## CoSi (space group P213), Si vacancy
RPBE + dilute-defect thermodynamics results
remark: not checked against measurements; it's magnetic in only some functionals
low-temperature effective formation energy at exact stoichiometry: 1.47 eV

## Al$_{3}$Os$_{2}$ (space group No. 139), Al vacancy, Al 2a site
RPBE + dilute-defect thermodynamics results
remark: not checked against measurements
low-temperature effective formation energy at exact stoichiometry: 3.51 eV

## cobalt disilicide (space group No. 225), Co-on-Si antisite
r²SCAN + dilute-defect thermodynamics results
remark: not checked against measurements
low-temperature effective formation energy at exact stoichiometry: 2.22 eV

## Ti5Si3 (space group P63/mcm), interstitial Ti, having pushed one Si off its site
PBEsol + dilute-defect thermodynamics results
remark: not checked against measurements
low-temperature effective formation energy at exact stoichiometry: 2.50 eV

## OsAl (space group Pm-3m), Os vacancy
PBEsol + dilute-defect thermodynamics results
remark: not checked against measurements
low-temperature effective formation energy at exact stoichiometry: 1.52 eV

## calcium disilicide (space group No. 166), Ca-on-Si antisite, Si 6c site with nearest-neighbor Si at 2.43 Å
RPBE + dilute-defect thermodynamics results
remark: not checked against measurements
low-temperature effective formation energy at exact stoichiometry: 3.81 eV

## titanium disilicide (space group No. 63), Ti interstitial, forcing a single Si atom off its regular site
RPBE + dilute-defect thermodynamics results
remark: not checked against measurements
low-temperature effective formation energy at exact stoichiometry: 5.55 eV

## Rh$_{2}$Si (space group No. 62), Rh vacancy, Rh site, Wyckoff 4c, nearest neighbor Si, d$_{NN}$ = 2.47 Å
RPBE + dilute-defect thermodynamics results
remark: not checked against measurements
low-temperature effective formation energy at exact stoichiometry: 1.34 eV